Crystal	Symmetry	Method	Remark	Magnetic moment [μB per atom]
TcMn6Ir6	P4/m	r²SCAN	-	0.00
Yb3Ga4Al5	P4/mmm	r²SCAN	-	0.00
Nb₉Se	P4/m, no. 83	r²SCAN+rVV10	-	0.00
ISbSe	Pnma, no. 62	r²SCAN+D4	-	0.00
Cu₂Fe₂S₃Se	C2, no. 5	r²SCAN+rVV10	-	0.00
K₃O₄Re	I-42m, no. 121	r²SCAN+rVV10	-	0.00
SrRe2O8	I4/m	GGA-PBE	-	0.00
F₇ISbTa	P2₁, no. 4	r²SCAN+rVV10	-	0.00
Fe₆Ge₆Hf	P6/mmm, no. 191	r²SCAN	-	0.00
GaHf₄P	P4/mcc, no. 124	r²SCAN	-	0.00
Cr(OH)₂F·H₂O	P2₁, no. 4	r²SCAN+U+rVV10	the magnetic order is undecided	0.33
Lu2O2Se	P-3m1	HSE	-	0.00
C₂N₄S₂	P2₁/c, no. 14	r²SCAN+D4	-	0.00
Lu₃NSb	I4₁/amd, no. 141	r²SCAN	-	0.00
CoFe₂Ir₂Rh	P-3m1, no. 164	r²SCAN	-	1.99
Be₃PtRu₃V	R-3m, no. 166	r²SCAN	-	0.06
half-Heusler BiPdSc	-	GGA-PBE	-	0.00
Li2SnTeO6	Pnn2	GGA-PBE	-	0.00
PtICl	C2/c	r²SCAN+D4	-	0.00
IrMnRuTi	F-43m, no. 216	r²SCAN+rVV10	-	0.00
As₄Cs₂FeTc₃	P4/nmm, no. 129	r²SCAN	-	0.00
CoO₃Y	Pnma, no. 62	r²SCAN+U	-	0.00
NaAgCu2Se2	P4/nmm	r²SCAN	-	0.00
AgBi₂Li₃Mn	I2₁2₁2₁, no. 24	r²SCAN+rVV10	-	0.00